DFT results

| crystal | space group | case | experimental value | theory | remark | result |
|---|---|---|---|---|---|---|
| Hf3S3TeSe2 | - | sheet | - | DFT-PBE | - | mean in-plane stiffness (2D Young's modulus) 67.88 N/m |
| ordered Zn₀.₂₅Cd₀.₇₅Te | #215 | - | - | PET-OMat-S (machine-learned potential) | - | Debye temperature derived from elastic moduli 169.5 K |
| Ga6AlAs6Sb | P1 | neutral Sb-on-Ga antisite (site 3 of 6), 28-atom cell | - | DFT-PBE | - | calculated HOMO-LUMO energy gap ΔEHL 0.000 eV |
| MgCd₄ZnSe₆ | #6 | Cl_Se (site 2 of 6), sublattice concentration 1/12 | - | DFT (LDA) | - | energy of substitution 0.34 eV |
| r-BN | - | nanosheet, 2-layer | BN (cubic, F-43m): electron affinity = -0.3 eV | rVV10 | doubtful | E_vac − E_CBM 1.32 eV |
| A15 Nb₃Al | - | neutral Nb_Al, supercell size: 32 atoms | - | DFT-PBEsol | - | N(E) within ~0.4 eV of EF 1.124 states/eV per atom |
| fluorite CaF₂ (111) surface | - | 18.8 Å thick layer | surface energy = 0.45 J/m² ((111) face, 298 K) | DFT (LDA) | doubtful: it includes the strain energy of another functional's geometry | surface energy γ 0.59 J/m² |
| InGaSb2 | Pmn21 | (100) surface, 8.9 Å film | - | DFT-r2SCAN | - | IP 4.78 eV |